| Formula | Space group | Functional | Theoretical density [g/cc] | Decomposition energy ΔE_d (compound minus competing phases) [meV atom⁻¹] | Crystal binding energy relative to isolated atoms [eV per atom] |
|---|---|---|---|---|---|
| Cr1 Cs1 F3 | Cc | r2SCAN+rVV10 | 4.70 | 79 | 4.33 |